Simulation summary

Calculations on cubic ZrNi₂Sn in Fm-3m (lattice parameters set to NbNi₂Sn values) with PBEsol yield a net magnetic moment μ of 0.0 μB/atom.
Calculations on hexagonal GaBr₂I in P6₃/mmc (-1.5% biaxial strain parallel to (11-20), zero out-of-plane strain) with PBEsol (remark: doubtful) yield an average electronic part of the relative permittivity of 5.677 and a long-wavelength refractive index n_∞ averaged over polarisation directions of 2.383.
With r²SCAN+D3(BJ), we obtain for monoclinic Ge₃S₄Se₂ in C2/m (remark: without LO-TO splitting) a maximum zone-center phonon frequency (no LO-TO splitting) of 375 cm-1.
Calculations on tetragonal LiFeI₄ in I-4 with HSE06 yield a transverse sound velocity v_t of the polycrystalline aggregate of 0.849 km/s and an elastic-constant Debye temperature T_D of 79.83 K.